Calculated properties

## zirconium copper sulfide ZrCu$_3$S$_4$ [P-43m, No. 215], -1.5% biaxial strain in (001), no Poisson relaxation
rev-vdW-DF2 results
DOS within ~0.2 eV of E$_F$: 0.996 states/eV per atom